Simulation summary

K₃HgNi₂F₉ (P3̄m1) was studied in r2SCAN+U, where its abs(m_spin) on Ni (SOC) equals 1.73 μB.
Within DFT (r2SCAN), RhZn2 (Cmcm) is found to have a hyperbolic bandwidth of 0.00 eV and an interband ε_2 averaged over 800–2500 nm of 26.